Simulation summary

CuFeSb, (100)-cut slab, roughly 8 Å in thickness, outermost Cu sites occupied by Au | rVV10 | density of states within about 0.2 eV of the Fermi level: 0.686 states/eV per atom | spin polarisation near the Fermi level: -34.31 % | largest spin moment on one atom: 2.402 μB
HfTa6Mo2 [C2/m, No. 12], (001) surface, 9.4 Å slab | GGA-PBEsol | density of states within about 0.2 eV of the Fermi level: 0.931 states/eV per atom
Hf2Se, (0001)-cut slab, approximately 12 Å thick | DFT-LDA | density of states within about 0.2 eV of the Fermi level: 1.233 states/eV per atom
Sc5Sb4Se [Immm], (100) surface, 8.1 Å film | HSE06 hybrid DFT | density of states within about 0.2 eV of the Fermi level: 0.356 states/eV per atom
Ag4Cu [P4/mmm], (110) surface, 4.0 Å film | r2SCAN meta-GGA (remark: doubtful) | density of states within about 0.2 eV of the Fermi level: 0.358 states/eV per atom
LaYCo2 [Amm2, No. 38] | GGA-PBEsol | density of states within about 0.2 eV of the Fermi level: 0.811 states/eV per atom | mean Fermi velocity: 1.669 10⁵ m/s | shear modulus (Hill average): 20.13 GPa | Young's modulus (Hill average): 54.31 GPa | Poisson's ratio (Hill average): 0.349 | longitudinal speed of sound in a polycrystal: 3.489 km/s
Hf2TiSe4Te2 [Cm], sheet, 1 layer | MS-B86bl | density of states within about 0.2 eV of the Fermi level: 0.240 states/eV per atom
TbCuSb2 [P4/nmm, No. 129], (100) surface, 4.3 Å slab | r2SCAN meta-GGA (remark: doubtful: the cell isn't fully relaxed) | density of states within about 0.2 eV of the Fermi level: 0.816 states/eV per atom | spin polarisation near the Fermi level: -62.75 % | largest spin moment on one atom: 5.875 μB
Ta2VFe [P4/mmm], (110) surface, 4.3 Å film | HSE06 hybrid DFT | density of states within about 0.2 eV of the Fermi level: 0.503 states/eV per atom | spin polarisation near the Fermi level: -27.14 % | largest spin moment on one atom: 2.297 μB
Pd8As2P [C2/m, No. 12], (100) surface, 20.2 Å slab | r2SCAN meta-GGA | density of states within about 0.2 eV of the Fermi level: 0.378 states/eV per atom
TiTaMoIr [F-43m, No. 216], (110) surface, 6.6 Å slab | BEEF-vdW | density of states within about 0.2 eV of the Fermi level: 0.910 states/eV per atom
Ga-III, (100) surface, 11.2 Å slab | OFR2 (remark: doubtful) | density of states within about 0.2 eV of the Fermi level: 0.454 states/eV per atom
Sr2Ni3 [Immm, No. 71] | r2SCAN meta-GGA | density of states within about 0.2 eV of the Fermi level: 0.642 states/eV per atom
Ni2AuSn2Sb2 [R-3m], (0001) surface, 8.8 Å film | r2SCAN meta-GGA | density of states within about 0.2 eV of the Fermi level: 0.605 states/eV per atom
Pd3Au3Cu2 [Immm], (100) surface, 5.9 Å film | GGA-PBEsol | density of states within about 0.2 eV of the Fermi level: 0.634 states/eV per atom
Fe8Sn [I4/mmm, No. 139], (001) surface, 3.6 Å slab | HSE06 hybrid DFT | density of states within about 0.2 eV of the Fermi level: 0.229 states/eV per atom | spin polarisation near the Fermi level: -14.44 % | largest spin moment on one atom: 3.194 μB